Computed values

When an unsupported (011) nanosheet comprising 8 cationic layers of orthorhombic Pca21-HfO₂ (polar axis ∥ c, H₂O adsorbed on both sides (1 per side per 37 Å² cell), the positive side losing 1 H⁺ per cell to the negative side) is calculated with r2SCAN+rVV10 (remark: not checked against measurements), the mean bond length of O bound to 3 cations (at the polarization's negative face) is 2.09 Å, the mean Bader charge of O bound to 3 cations (at the polarization's negative face) is -1.30 e, the mean bond length of OH bound to 1 cation (at the polarization's negative face) is 2.03 Å, the mean Bader charge of OH bound to 1 cation (at the polarization's negative face) is -0.66 e, the mean bond length of OH bound to 2 cations (at the polarization's negative face) is 2.20 Å and the mean Bader charge of OH bound to 2 cations (at the polarization's negative face) is -0.70 e.
We ran r2SCAN+rVV10 on a free-standing (111) slab of cubic (Fm-3m) ZrO₂ with 5 cation layers (at -1.5% biaxial strain, bare, held to its symmetry) (remark: not checked against measurements; keeps its phase only while its symmetry is held) and found that its mean bond length of O bound to 3 cations (at the surface) is 2.20 Å, its mean Bader charge of O bound to 3 cations (at the surface) is -1.35 e, its mean bond length of O bound to 4 cations (at the surface) is 2.18 Å and its mean Bader charge of O bound to 4 cations (at the surface) is -1.36 e.
When an unsupported (101) nanosheet comprising 8 cationic layers of orthorhombic Pca21-Hf₀.₅Zr₀.₅O₂ (c-axis polarization, plane-by-plane Hf/Zr alternation, top and bottom each with 3 NH in place of O per 37 Å² cell) is calculated with r2SCAN+rVV10 (remark: not checked against measurements; it may have no barrier to the lower form; only metastable), the mean bond length of O bound to 3 cations (at the polarization's negative face) is 2.08 Å and the mean Bader charge of O bound to 3 cations (at the polarization's negative face) is -1.31 e.